Simulation summary

According to r2SCAN, tetragonal Ca-Cu-Zn-Al compound Ca<sub>2</sub>Cu<sub>4</sub>Zn<sub>3</sub>Al (P-4m2, tetragonal) has a real part of the dielectric constant at a wavelength of 633 nm of -19 and a dielectric loss factor ε″ at 633 nm wavelength of 8.8.
According to r2SCAN, tetragonal Ba-Pt-Ag-Ga compound Ba<sub>2</sub>Pt<sub>4</sub>AgGa<sub>3</sub> (P-4m2, tetragonal) has a real part of the dielectric constant at a wavelength of 633 nm of -4.1 and a dielectric loss factor ε″ at 633 nm wavelength of 15.
According to r2SCAN, orthorhombic yttrium indium silicide (Y<sub>4</sub>InSi<sub>3</sub>) (Pmm2, orthorhombic) has a real part of the dielectric constant at a wavelength of 633 nm of 7.5 and a dielectric loss factor ε″ at 633 nm wavelength of 12.
According to r2SCAN, monoclinic Ca-Cu-Sn compound Ca<sub>3</sub>Cu<sub>2</sub>Sn<sub>4</sub> (C2/m, monoclinic) has a real part of the dielectric constant at a wavelength of 633 nm of 5.6 and a dielectric loss factor ε″ at 633 nm wavelength of 19.
According to r2SCAN, rhombohedral lanthanum silver aluminum silicide (La<sub>2</sub>AgAl<sub>6</sub>Si<sub>4</sub>) (R-3m, rhombohedral) has a real part of the dielectric constant at a wavelength of 633 nm of 7.0 and a dielectric loss factor ε″ at 633 nm wavelength of 19.
According to r2SCAN, Mo3Rh2Ir3 (Immm) has a real part of the dielectric constant at a wavelength of 633 nm of -7.3 and a dielectric loss factor ε″ at 633 nm wavelength of 49.
According to r2SCAN, orthorhombic Sc-Ti-Sn compound ScTi<sub>2</sub>Sn (Cmcm, orthorhombic) has a real part of the dielectric constant at a wavelength of 633 nm of 1.4 and a dielectric loss factor ε″ at 633 nm wavelength of 25.
According to r2SCAN, YIrSn (P-62m) has a real part of the dielectric constant at a wavelength of 633 nm of 7.0 and a dielectric loss factor ε″ at 633 nm wavelength of 13.
According to r2SCAN, cubic Y-Ag-Ga compound Y<sub>4</sub>AgGa<sub>12</sub> (Im-3m, cubic) has a real part of the dielectric constant at a wavelength of 633 nm of -12 and a dielectric loss factor ε″ at 633 nm wavelength of 28.
At the r2SCAN+rVV10 level, orthorhombic LaGeBi (Cmcm, orthorhombic) shows a real part of the dielectric constant at a wavelength of 633 nm of 2.6 and a dielectric loss factor ε″ at 633 nm wavelength of 14.
At the r2SCAN level, ScW3B4 (Pmm2) shows a real part of the dielectric constant at a wavelength of 633 nm of 4.1 and a dielectric loss factor ε″ at 633 nm wavelength of 31.
At the r2SCAN level, CaRhAs (I4/mmm) shows a real part of the dielectric constant at a wavelength of 633 nm of 2.1 and a dielectric loss factor ε″ at 633 nm wavelength of 11.
At the r2SCAN+rVV10 level, tetragonal Ba<sub>4</sub>Sb<sub>2</sub>N (I4/mmm, tetragonal) shows a real part of the dielectric constant at a wavelength of 633 nm of 9.4 and a dielectric loss factor ε″ at 633 nm wavelength of 2.4.
At the r2SCAN level, orthorhombic Sr-Zn-Al compound SrZnAl<sub>3</sub> (Cmcm, orthorhombic) shows a real part of the dielectric constant at a wavelength of 633 nm of 3.4 and a dielectric loss factor ε″ at 633 nm wavelength of 29.
According to r2SCAN, tetragonal barium platinum tin germanide (Ba<sub>2</sub>Pt<sub>4</sub>SnGe<sub>3</sub>) (P-4m2, tetragonal) has a real part of the dielectric constant at a wavelength of 633 nm of -7.4 and a dielectric loss factor ε″ at 633 nm wavelength of 16.
According to r2SCAN, CoPt (C2/m) has a real part of the dielectric constant at a wavelength of 633 nm of -13 and a dielectric loss factor ε″ at 633 nm wavelength of 28.
At the r2SCAN level, orthorhombic platinum zinc germanide (Pt<sub>5</sub>Zn<sub>2</sub>Ge) (Pbam, orthorhombic) shows a real part of the dielectric constant at a wavelength of 633 nm of -12 and a dielectric loss factor ε″ at 633 nm wavelength of 26.
According to r2SCAN, tetragonal barium zinc gallium germanide (Ba<sub>2</sub>Zn<sub>4</sub>Ga<sub>3</sub>Ge) (P-4m2, tetragonal) has a real part of the dielectric constant at a wavelength of 633 nm of -1.3 and a dielectric loss factor ε″ at 633 nm wavelength of 17.
At the r2SCAN level, hexagonal Hf<sub>4</sub>N<sub>3</sub>S (P6<sub>3</sub>/mmc, hexagonal) shows a real part of the dielectric constant at a wavelength of 633 nm of -11 and a dielectric loss factor ε″ at 633 nm wavelength of 25.
According to r2SCAN, tetragonal Mg-Au compound Mg<sub>5</sub>Au<sub>3</sub> (I4/mcm, tetragonal) has a real part of the dielectric constant at a wavelength of 633 nm of -24 and a dielectric loss factor ε″ at 633 nm wavelength of 19.
According to r2SCAN+rVV10, monoclinic yttrium gallium selenide (Y<sub>5</sub>GaSe<sub>5</sub>) (C2/m, monoclinic) has a real part of the dielectric constant at a wavelength of 633 nm of 5.5 and a dielectric loss factor ε″ at 633 nm wavelength of 4.5.
According to r2SCAN, orthorhombic Hf-Cu-Ga compound HfCu<sub>6</sub>Ga<sub>6</sub> (Immm, orthorhombic) has a real part of the dielectric constant at a wavelength of 633 nm of -1.3 and a dielectric loss factor ε″ at 633 nm wavelength of 24.
At the r2SCAN level, BaAg10Zn2 (Fmmm) shows a real part of the dielectric constant at a wavelength of 633 nm of -18 and a dielectric loss factor ε″ at 633 nm wavelength of 10.
At the r2SCAN+rVV10 level, orthorhombic lanthanum bismuth selenide (La<sub>3</sub>Bi<sub>2</sub>Se) (Immm, orthorhombic) shows a real part of the dielectric constant at a wavelength of 633 nm of 9.5 and a dielectric loss factor ε″ at 633 nm wavelength of 8.3.
According to r2SCAN, Ca2Rh2As (Fdd2) has a real part of the dielectric constant at a wavelength of 633 nm of 2.4 and a dielectric loss factor ε″ at 633 nm wavelength of 12.
At the r2SCAN level, SrRu2Ga5 (Immm) shows a real part of the dielectric constant at a wavelength of 633 nm of -6.7 and a dielectric loss factor ε″ at 633 nm wavelength of 16.
At the r2SCAN level, cubic hafnium iridium silicide (Hf<sub>4</sub>Ir<sub>7</sub>Si<sub>6</sub>) (Im-3m, cubic) shows a real part of the dielectric constant at a wavelength of 633 nm of 21 and a dielectric loss factor ε″ at 633 nm wavelength of 13.
At the r2SCAN level, Ca2Au2Hg3 (Cmmm) shows a real part of the dielectric constant at a wavelength of 633 nm of -12 and a dielectric loss factor ε″ at 633 nm wavelength of 18.
According to r2SCAN, TiP2 (I4/mcm) has a real part of the dielectric constant at a wavelength of 633 nm of 17 and a dielectric loss factor ε″ at 633 nm wavelength of 19.
At the r2SCAN level, orthorhombic Sr-Pt-Al compound SrPt<sub>5</sub>Al<sub>2</sub> (Immm, orthorhombic) shows a real part of the dielectric constant at a wavelength of 633 nm of 1.6 and a dielectric loss factor ε″ at 633 nm wavelength of 24.
According to r2SCAN, Sr2Au17 (R-3m) has a real part of the dielectric constant at a wavelength of 633 nm of -11 and a dielectric loss factor ε″ at 633 nm wavelength of 9.3.
At the r2SCAN level, rhombohedral Sc-Ir-Pd compound Sc<sub>4</sub>IrPd<sub>2</sub> (R-3m, rhombohedral) shows a real part of the dielectric constant at a wavelength of 633 nm of -1.6 and a dielectric loss factor ε″ at 633 nm wavelength of 13.